First-principles data

compound & case & method & remark & result \\
\hline
bare Ru(0001) & tetrakis(ethylmethylamido)hafnium adsorbed on a full inhibitor layer of aniline (bound by aniline → C6H6N* + ½ H2; 1.9 per nm²), 1.57 nm² cell, gas at 10 Pa & transition-state theory on optB88-vdW//r2SCAN+rVV10 & not checked against measurements; with estimated vibrations & base-10 logarithm of the equilibrium fractional coverage of the intact adsorbate at 250 °C, without reactions -4.3 \\
amorphous Si3N4, surface groups: 4.3 NH2/nm² + 4.3 NH/nm² & MoCl5 adsorbed on a full inhibitor layer of butanoic acid (bound by nPrCOOH + NH2* → C4H7O2* + NH3; 4.3 per nm²), cell footprint 1.16 nm², gas pressure set to 10 Pa & transition-state theory on HSE06-D3(BJ)//r2SCAN+rVV10 & not checked against measurements; its electronic state is in doubt; one patch of a glass that a learned potential made; the slab has a lower form; with estimated vibrations & base-10 logarithm of the equilibrium fractional coverage of the intact adsorbate at 400 °C, without reactions -8.9 \\
bare W(110) surface & bis(ethylcyclopentadienyl)ruthenium adsorbed on a full inhibitor layer of acetylacetone (enol) (bound by Hacac → C5H7O2* + ½ H2; 2.7 per nm²), cell footprint 1.48 nm², gas pressure set to 10 Pa & transition-state theory on optB88-vdW//r2SCAN+rVV10 & not checked against measurements; with estimated vibrations & base-10 logarithm of the equilibrium fractional coverage of the intact adsorbate at 250 °C, without reactions -6.0 \\
OH-terminated amorphous SiO2 (4.1 OH nm⁻²) & tetraisopropoxohafnium adsorbed on a full inhibitor layer of bis(dimethylamino)dimethylsilane (bound by SiMe2(NMe2)2 + H* → SiC4H12N* + C2H7N; 2.1 per nm²), less one molecule per cell,, cell footprint 1.45 nm², gas pressure set to 10 Pa & transition-state theory on optB88-vdW//r2SCAN+rVV10 & not checked against measurements; crowded by its periodic images; one patch of a glass that a learned potential made; the reference layer relaxed to a lower form; the slab has a lower form; with estimated vibrations & base-10 logarithm of the equilibrium fractional coverage of the intact adsorbate at 250 °C, without reactions -1.2 \\